First-principles data

Compound; Space group; System; Functional; Remark; Result
nickel phosphorus trisulfide; C2/m, no. 12; -; revPBE; it relaxed far from the starting structure; V/N 27.0 Å³/atom
SnP2S6; R3; on the r2SCAN+rVV10 structure; QSGW with the vertex; -; calculated minimum direct band gap 2.85 eV